DFT results

B2NP [P-3m1, trigonal] was studied in rSCAN, where its density of states within about 0.2 eV of the Fermi energy equals 0.268 states/eV per atom and its Fermi velocity averaged over the Fermi surface equals 10.28 10⁵ m/s.

Within MACE-MPA-0+D3(BJ) (machine-learned potential), YIn2AlN4 [I4/mmm] (at 2 GPa) is found to have a lowest zone-center optical phonon frequency (negative if imaginary) of -323.4 cm-1.

Within PBEsol, Pb3Zn2SeTe4 [C2/m] (+1.6% uniaxial strain along [100]) is found to have a strain energy of 0.269 meV atom⁻¹ and a longitudinal stress in uniaxial tension (+) or compression (−) of 0.177 GPa.

Within PBE, NiCoB2 [P2_1/m, monoclinic] is found to have a crystal density of 7.288 g/cc, a nearest-neighbor distance averaged over all atoms of 1.953 Å, a unit cell dimension a of 3.917 Å, a unit-cell parameter b of 2.983 Å, a unit cell dimension c of 5.432 Å and a conventional-cell β of 90.88 degrees.

Within GFN1-xTB (tight binding), Ti4AlN3 MAX phase (uniaxially strained by -2.4% along [11-20]) is found to have a strain energy of 4.861 meV atom⁻¹ and a longitudinal stress in uniaxial tension (+) or compression (−) of -6.559 GPa.

Within PBE, Sr3HfTi2O9 [P4/mmm, tetragonal] (shear strain of +6.75% between the [100] and [001] directions) is found to have a distance from hafnium to the closest atom in its first coordination shell of 2.014 Å and a distance from Hf to its farthest first-shell neighbor of 2.111 Å.

V2H [C222] was studied in LAK, where its density of states within about 0.2 eV of the Fermi energy equals 0.627 states/eV per atom and its Fermi velocity averaged over the Fermi surface equals 3.535 10⁵ m/s.

Al4N3P [P3m1] was studied in PET-OMat-S (machine-learned potential) (remark: without LO-TO splitting), where its highest optical phonon frequency at Γ equals 740 cm-1.

Within PBEsol, KInSn [F-43m] is found to have a heat of formation of -0.12 eV/atom.

CrMnSeTe [P3m1] was studied in LDA (remark: doubtful: it includes the strain energy of another functional's geometry), where its heat of formation equals 0.16 eV/atom.

Ta3SbN4O4 [Cm, monoclinic] was studied in PBEsol, where its m_e* equals 1.58 m_e.

Within r2SCAN, Ru2CuAl6 [C2/m] is found to have a density of states within about 0.2 eV of the Fermi energy of 0.201 states/eV per atom.

Within r²SCAN+rVV10, PbZn2SSe2 [P-3m1, trigonal] is found to have a density of states within about 0.2 eV of the Fermi energy of 0.040 states/eV per atom.

Within PET-OMAD-S (machine-learned potential), WMoS6 [P4mm] is found to have a lowest zone-center optical phonon frequency (negative if imaginary) of -93.07 cm-1.

Fe4Pd2AlBi [R3m, rhombohedral] was studied in PBE, where its net magnetization equals 1.30 Bohr magnetons per atom.

Within PBEsol, WSiC2 [P3m1] is found to have a crystal density of 8.540 g/cc, a nearest-neighbor distance averaged over all atoms of 1.930 Å, a unit cell dimension a of 3.092 Å, a unit cell dimension c of 22.16 Å and an avg. NN distance at the W site (4 neighbors) of 2.039 Å.

BiVC2 [P63mc] (+2.4% biaxial strain in the (0001) plane) was studied in PBE+D3(BJ), where its strain energy equals 14.79 meV atom⁻¹ and its average of the two in-plane principal stresses (tension taken as positive) equals 5.742 GPa.

Within PBE, ScCo2Ge2 [Pbcm] is found to have a heat of formation of -0.53 eV/atom.

Li2MnCr3O8 [P6_3mc, hexagonal] was studied in r2SCAN, where its maximum spin magnetic moment on a single atom equals 3.212 μB.

Within PBEsol, Mg2SnTe3 [Immm] is found to have a bulk modulus B_0 of 49 GPa.

FeBi [Cmcm, orthorhombic] was studied in PBEsol (remark: not the ground state), where its mean atomic volume equals 20.1 Å³/atom.

cubic BaMoO3 ((110) plane strained biaxially by -2%) was studied in rev-vdW-DF2, where its strain energy equals 11.52 meV atom⁻¹ and its average of the two in-plane principal stresses (tension taken as positive) equals -7.066 GPa.

Sb2Te3 (diantimony tritelluride) [Pnma, orthorhombic] ((100) plane strained biaxially by +1%) was studied in PBE+D3(BJ) (remark: doubtful), where its m_e* equals 0.10 m_e.

Within vdW-DF-C09, Ba2InReO6 [Fm-3m, cubic] is found to have a calculated band gap E_g of 0.00 eV.